Calculated properties

Calculations on TaNi2Pt in Pmn21 with r2SCAN yield a net moment of 0.00 μB/atom.

Calculations on triclinic Sb3AsS4Br3Cl in No. 1 with HSE06 yield a theoretical least direct gap of 2.57 eV and a theoretical band gap with spin-orbit coupling of 2.31 eV.

Calculations on a (301)-oriented surface of tetragonal Na2GaAlTe4 in No. 121 with r2SCAN+rVV10 yield a surface energy of 0.38 J/m2.

Calculations on orthorhombic HgBe2Te3 in No. 31 with HSE06 yield a theoretical least direct gap of 1.57 eV and a theoretical band gap with spin-orbit coupling of 1.43 eV.

With r2SCAN, we obtain for a (010)-oriented surface of orthorhombic CdZn2F6 in No. 62 a surface energy of 0.66 J/m2.

Calculations on the (101) surface of C in Immm with HSE06, as a correction to r2SCAN+rVV10 yield an ionisation energy by HSE06 of 5.66 eV and an electron affinity by HSE06 of 4.26 eV. Measurements on C (graphene) find an electron affinity of 4.71 eV (bilayer graphene, nominal value). Measurements on C70 (fullerite) find an ionisation energy of 6.4 eV (UPS).

With r2SCAN+rVV10, we obtain for monoclinic Sr5Mg8Hg4PbAs12 in No. 12 a density of 5.65 g/cm³, an energy above competing phases of 30 meV/atom and a cohesive energy of 3.08 eV/atom.

With PBEsol, we obtain for ε-MoO3 a bulk modulus of 28 GPa.

Calculations on tetragonal BaCdTe2 in No. 140 with r2SCAN+rVV10 yield an energy of formation of -1.29 eV/atom.

With HSE06, we obtain for Ba3Sr2(O2)4F2 in C2/m a theoretical least direct gap of 4.09 eV and a theoretical band gap with spin-orbit coupling of 4.08 eV.

With r2SCAN, we obtain for TlIn7P8S32 in I-4 an electronic permittivity by r2SCAN of 5.59.

With QSGW, we obtain for orthorhombic GaAlSe3 in No. 36 a least direct gap by QSGW of 3.53 eV.